Simulation summary

TaTi2SnSe8 in P2/m, at 4 GPa / LDA (remark: doubtful) / density of states within about 0.4 eV of the Fermi level 0.373 states/eV per atom
Ni2FeMn in Pmm2, uniaxial [100] strain of -1.2% / MEAM (force field) / energy relative to the unstrained cell 1.132 meV/atom / uniaxial stress, positive in tension -2.672 GPa
Al2O3 in Pbcn / MACE-MPA-0 (machine-learned potential) / shear modulus (Hill average) 147.9 GPa / Young's modulus (Hill average) 367.1 GPa; vs observed: Al2O3 (corundum, R-3c): Young's modulus 400 GPa; Al2O3 (phase not stated): shear modulus 159 GPa (ceramic, 99.9% alumina, commercial grade, sonic method)
ZrSe2 in P-3m1, uniaxial [11-20] strain of -4.5% / PBE+D3(BJ) / energy relative to the unstrained cell 16.80 meV/atom / uniaxial stress, positive in tension -4.834 GPa
ScYN2 in C2/m, uniaxial [100] strain of +0.8% / SevenNet-0 (machine-learned potential) / lowest optical phonon at the zone centre (negative if imaginary) 141.4 cm⁻¹
ordered Au2Sn0.5Si0.5Sb2 in Amm2 / MACE-MPA-0 (machine-learned potential) (remark: doubtful: it relaxed to a cell whose proportions differ from the given one's by over 8%) / bulk modulus 48 GPa
3R-MoS2 in R3m / HSE06@PBE / calculated band gap 1.24 eV
Nb2TaN3 in C2/m, 5 GPa / r²SCAN / longest distance from Ta to its first shell of neighbours 2.189 Å / change in volume -1.598 %